First-principles data

adsorbate-free amorphous HfO2, MoOCl4 adsorbed, supercell area of 1.19 nm²; r2SCAN+rVV10 (remark: one patch of a glass that a learned potential made; the adsorbed molecule has a nearly broken bond); E_ads of the molecule (negative = bound): -2.93 eV
reaction 2 Ir(CH2CHCH2)(CO)3(g) + 11 AlH3(N(CH3)3)(g) → Ir2Al9(s) + 2 AlH2(CH2CHCH2)(g) + 11 N(CH3)3(g) + 6 CO(g) + 29/2 H2(g); optB88-vdW//rev-vdW-DF2 (remark: this method missed its lab check, putting depositions too far uphill); ΔEel for the reaction: 1.22 eV; Gibbs free energy change at 200 °C for gaseous reactants and products each at 1 bar: -12.11 eV; Gibbs free energy change at 300 °C for gaseous reactants and products each at 1 bar: -14.66 eV; Gibbs free energy change at 400 °C for gaseous reactants and products each at 1 bar: -17.22 eV
N on O's site in amorphous In2O3, at an O site originally bonded to In at 2.12 Å, In at 2.15 Å, In at 2.17 Å, In at 2.47 Å; HISS (remark: a learned potential made the glass; not checked against measurements, and a related check on crystals missed; one site in one model; includes a lasting rearrangement of the glass); transition level (+/−) below Ec: 0.59 eV; transition level (+/−) above Ev: 2.37 eV
GaAs, magnesium interstitial, charge state +2, free-carrier scattering neglected; PBEsol (partly with r2SCAN force constants) + T-matrix and Boltzmann transport (remark: the same calculation in r2SCAN missed its lab check on dopants that give free carriers; the defect's scattering is probably a little low); phonon thermal conductivity at room temperature and a defect density of 1 × 10¹⁷ cm⁻³: 35.9 W/m-K; 300 K lattice thermal conductivity at a defect density of 1E18 cm-3: 35.8 W/m-K; kL (300 K, defect conc. 1e19 cm⁻³): 34.3 W/m-K; κph (T = 300 K, N_def = 1 × 10²⁰ cm⁻³): 26.2 W/m-K; lattice part of the thermal conductivity at room temperature with 1 × 10²¹ defects per cm³: 14.0 W/m-K
Si, substitutional nitrogen dopant neighboring a single vacancy, ground-state configuration in each charge state; DFT-HSE06; P_min (q = +1, EF at VBM), lowest principal value of the elastic dipole tensor Pij (P > 0 for expansion): -26.9 eV; intermediate principal double-force moment of the defect (elastic dipole, positive = expansive), charge +1, Fermi level at the top of the valence band: -26.9 eV; highest principal component of the elastic dipole tensor, P_max (charge state +1, Fermi level at the valence band maximum, positive for expansion of the host): 1.3 eV
the gas-phase dissociation Ni(CO)2(N2)⁺ → Ni(CO)(N2)⁺ + CO; ωB97M-V//ωB97X-D3(BJ) (remark: not checked against measurements; far from the other functionals; the double hybrid and the other functionals disagree); energy of dissociation at 0 K: 0.98 eV
gaseous Mo(C2H5)Cl4; ωB97M-V//ωB97X-D3(BJ); 2S + 1 of the lowest-energy spin state: 2
interstitial H atom close to the interface of amorphous HfO2 with single-layer WS2, 0.4 Å into the monolayer WS2 from interface 2, bonded to 1 O at charge +1, bonded to 1 Hf at charge -1; HISS (remark: one site in one model; shallow levels aren't counted); stable charge state across the band gap of monolayer WS2: 1 e
Pca2₁ Hf0.5Zr0.5O2 with 6.25% Sn on the cation sites, σ = 0, one Hf15Zr15Sn2O64 SQS supercell, coherent polarization reversal with polar/spacer layer exchange; DFT (LDA) (remark: not checked against measurements; another path to the same state is lower); ferroelectric switching barrier: 119.5 meV per formula unit
fluorinated w-ZnO(10-10) (11.9 F/nm²), ligand transfer F* + AlCl(CH3)2 → Cl* + AlF(CH3)2, which hands Cl to a top Zn atom (originally bonded to 4 F and 1 O), cell area 1.34 nm²; r2SCAN+rVV10 (remark: the surface is metastable, as it has a lower form); length of the newly formed Cl-Zn bond in the product: 2.27 Å
Pt (#225), under (110)[001] shear, all other stress components relaxed; DFT-r2SCAN (remark: a lower, probably false magnetic state was set aside; past the first instability in r2SCAN); strain energy at 17.5% shear strain: 55.4 meV atom⁻¹
dissociation of SiHCl2* into SiHCl* and Cl* on the Si-terminated TiSi(210) surface (lattice parameters b < c < a); r2SCAN+rVV10//rev-vdW-DF2 (remark: the same calculation in rev-vdW-DF2 missed its lab check); activation energy from the adsorbed reactant: 0.20 eV
amorphous SiO2 surface with an OH density of 4.1 nm⁻², reaction [C5H13O2Si]* + Ru(dmbd)(CO)3 → [C5H13O2Si]Ru(dmbd)(CO)2* + CO (Ru(dmbd)(CO)3 = tricarbonyl(2,3-dimethylbutadiene)ruthenium) at a full inhibitor layer of trimethoxy(propyl)silane (bound by Si(nPr)(OMe)3 + H* → SiC5H13O2* + CH4O; 2.8 per nm²), less one molecule per cell,, supercell area of 1.45 nm²; ωB97M-V//r2SCAN+rVV10 (remark: not checked against measurements; an unconfirmed saddle; one patch of a glass that a learned potential made; the slab has a lower form); transition-state energy relative to the separated reactants: 1.01 eV; activation barrier relative to the adsorbed state: 1.93 eV
loss of one H atom from adsorbed (CH3)3CNH to the surface, forming (CH3)3CN* and H*, on Si-terminated WSi2(112) in the tetragonal phase; optB88-vdW//rev-vdW-DF2 (remark: the same calculation in rev-vdW-DF2 missed its lab check); activation energy from the adsorbed reactant: 1.54 eV
Y_Zr + V_O complex at the (010)-plane 180° domain wall in Pca2₁ orthorhombic ZrO2, X2^- mode keeps its sign across the DW, polar layers unshifted, q = +1, pair at (0, 0, 0) and (-0.25, -0.25, -0.25) in the nonpolar reference cell, O_3c site, 1 pair/54 Å² of DW; PBEsol on r2SCAN+rVV10 geometries (remark: not checked against measurements; the defect's form is only metastable; uncorrected for its images' field, which can attract the wall); magnitude of the energy change of the defect from one domain to the other: 0.047 eV
ruthenium deposition on Ru(0001) via successive CpRuMe(CO)2 and HCHO thermal ALD half-cycles, doses: 10 Pa for 2 s then 100 Pa for 10 s, with 5 s purges; a mean-field microkinetic model on rev-vdW-DF2 (worse than guessing on published processes) (remark: this model missed its lab check; the model has no sink for the precursor's carbon, so any that stays limits growth; no growth of Ru, with solid C favoured; that may be false, as this functional puts deposition too far uphill); net per-cycle Ru growth at 100 °C: 0.00 atoms/nm²; net per-cycle Ru growth at 200 °C: 0.00 atoms/nm²; net per-cycle Ru growth at 300 °C: 0.00 atoms/nm²; net per-cycle Ru growth at 400 °C: 0.00 atoms/nm²